Simulation summary

Compound  Symmetry  measured  Theory  Remark  E_f [eV per atom]
Sn5Si3  Cm  -  AM05  -  0.14
Mg2GeSiN4  Pc  -  DFT (PBEsol)  -  -1.00
YInSi2O7  C2  -  SevenNet-0 (machine-learned potential)  -  -2.77
2H-copper indium oxide  P63/mmc  -  DFT (PBEsol)  -  -1.19
cubic perovskite cesium cadmium fluoride  -  -  r2SCAN meta-GGA  -  -2.73
MgZnO2  Pm  -  PBE+D3(BJ)  doubtful: it includes the strain energy of another functional's geometry  -2.03
Cu2ZnO4  I41/amd  -  MACE-MPA-0 (machine-learned potential)  -  -0.88
TaMoCo2  Cmmm  -  DFT-LDA  -  -0.11
Au4Pb2P3Sb  Cm  -  PET-MAD-S 1.6 (machine-learned potential)  -  -0.06
Y2Sc2GaN5  Cm  -  PET-OMat-S (machine-learned potential)  -  -1.41
Nb2ZrTiO8  P-42m  -  SevenNet-l3i5+D3(BJ) (machine-learned potential)  -  -2.77
cubic ScPb2TaO6  -  -  DFT (PBEsol)  -  -2.44
alpha-magnesium antimonide  -  formation enthalpy -300.1 kJ/mol  DFT (PBEsol)  -  -0.37
Hf4Co7Ge6  Im-3m  -  DFT-LDA  -  -0.70
BaZrS3  P63/mmc  -  rSCAN  doubtful: it includes the strain energy of another functional's geometry  -2.05
BaSrZrTiO6  Pmmm  -  RPBE  doubtful: it includes the strain energy of another functional's geometry  -2.98